Formula	Space group	Method	Net moment [μB/atom]
Li3ScTiV3Co5Ge5	P1, no. 1	r2SCAN+rVV10	0.0
YbSn3	Pm-3m	r2SCAN	0.0
TiFe2BeSi2	C2/m	r2SCAN	0.0
Ca7Si16O39	R3, no. 146	r2SCAN	0.0
lithium indium iodide (Li2InI3)	Cmcm, no. 63	vdW-DF3-opt2	0.0
intermetallic ZrZn3	Pm-3m, no. 221	PBEsol	0.0
LiSi11B6	Cmce	r2SCAN	0.0
intermetallic LiPtAl2	Fm-3m, no. 225	r2SCAN	0.0
bismuth indium telluride (BiInTe2)	R-3m, no. 166	r2SCAN+rVV10	0.0
rubidium rhenium oxide (Rb3ReO5)	P-1, no. 2	r2SCAN	0.0
Y2Sc4Si6O21	P21/c, no. 14	r2SCAN	0.0
intermetallic Fe3Co2Ir3	P4/mmm, no. 123	r2SCAN	1.6